Calculated properties

Crystal	Space group	System	Method	Remark	Surface energy [J/m^2]
Mg2Ga2Al3	C2/m	(100) surface, 14.2 Å film	r²SCAN	-	0.76
tetragonal RhCo intermetallic	I41/amd	(001) face, thickness t = 12.9 Å	r²SCAN	doubtful	2.26
tetragonal molybdenum vanadium oxide (Mo2VO6)	P42/mnm	(001) face, thickness t = 4.2 Å	AM05	doubtful: it includes the strain energy of another functional's geometry	1.89
orthorhombic InAl4P2As3	Imm2	(100) face, thickness t = 8.0 Å	optB86b-vdW	doubtful: it includes the strain energy of another functional's geometry	0.89
BiF3	Pnma	(100) surface, 9.8 Å film	r²SCAN	-	0.52
orthorhombic PbBiO2Cl	Cmcm	(110) face, thickness t = 15.3 Å	LAK	doubtful: it includes the strain energy of another functional's geometry	0.53
monoclinic potassium vanadium bromide (K2VBr6)	C2/m	(001) face, thickness t = 17.8 Å	r²SCAN	-	0.08
orthorhombic ScNiGa2 intermetallic	Cmcm	(010) face, thickness t = 14.2 Å	r²SCAN	-	1.47
orthorhombic PbCd3Se2Te2	Amm2	(010) face, thickness t = 10.1 Å	GGA-PBEsol	-	0.17
monoclinic InGaNAs	Cm	(010) face, thickness t = 5.5 Å	rev-vdW-DF2	doubtful: it includes the strain energy of another functional's geometry	0.53
tetragonal PdAg2 intermetallic	I4/mmm	(001) face, thickness t = 17.8 Å	GGA-PBEsol	-	1.17
tetragonal Ni8Al intermetallic	I4/mmm	(001) face, thickness t = 3.5 Å	optPBE-vdW	doubtful: it includes the strain energy of another functional's geometry	2.23
orthorhombic Ag3PTe4	Pmn21	(100) face, thickness t = 13.0 Å	r²SCAN	-	0.25
tetragonal Sc2Zn2Al intermetallic	P4/mbm	(100) face, thickness t = 10.1 Å	PET-OMAD-S (machine-learned potential)	-	1.46
trigonal BaSbAsO6	P312	(11-20) face, thickness t = 10.3 Å	DFT-LDA	doubtful: it includes the strain energy of another functional's geometry	1.13
tetragonal K3OBr	P4/mbm	(101) face, thickness t = 10.6 Å	r2SCAN+D4	-	0.38
tetragonal TiTaCu intermetallic	P4/nmm	(100) face, thickness t = 9.5 Å	GGA-PBEsol	-	2.44
MnPtGe	P-6m2	(11-20) surface, 8.5 Å film	r²SCAN	-	1.29
hexagonal Ag3Cu intermetallic	P-6m2	(11-20) face, thickness t = 7.0 Å	PET-OMAD-S (machine-learned potential)	doubtful: the cells may differ in a second way, such as a distortion that only some of them made, so their differences needn't come from the stated change	1.18
tetragonal Ta3Nb4Rh intermetallic	P4/mmm	(110) face, thickness t = 9.2 Å	GGA-PBEsol	-	2.52
tetragonal Ta4Ir intermetallic	I4/m	(100) face, thickness t = 7.1 Å	GGA-PBEsol	-	2.97
tetragonal Y2NiZn intermetallic	P4/mmm	(110) face, thickness t = 4.8 Å	DFT-LDA	doubtful: it includes the strain energy of another functional's geometry	1.20
hexagonal Y2PTe	P63/mmc	(11-20) face, thickness t = 6.1 Å	GGA-PBEsol	-	1.28
MgHfZrZn	P4mm	(110) surface, 10.9 Å film	r²SCAN	-	1.55
tetragonal HfZrGa2 intermetallic	I41md	(110) face, thickness t = 8.1 Å	DFT-LDA	doubtful: it includes the strain energy of another functional's geometry	1.97
cubic BaZn intermetallic	Pm-3m	(110) face, thickness t = 16.9 Å	vdW-DF3-opt1	doubtful: it includes the strain energy of another functional's geometry	0.58
TiVAl2	P4/mmm	(110) surface, 7.7 Å film	GGA-PBEsol	-	1.91
rhombohedral Cd4HgSe2Te3	R3m	(010) face, thickness t = 9.0 Å	HSE	-	0.20
rhombohedral Sc4PtCu2Ga intermetallic	R-3m	(10-10) face, thickness t = 6.6 Å	HSE	doubtful: it includes the strain energy of another functional's geometry	1.54
trigonal titanium platinum nickel germanide (Ti3Pt2NiGe3)	P3m1	(11-20) face, thickness t = 6.2 Å	r2SCAN+rVV10	-	2.40
monoclinic La8AgCu2 intermetallic	C2/m	(110) face, thickness t = 9.9 Å	GGA-PBEsol	-	0.97
HgSe	Pmmn	(001) surface, 6.4 Å film	PBEsol+D3	doubtful: it includes the strain energy of another functional's geometry	0.52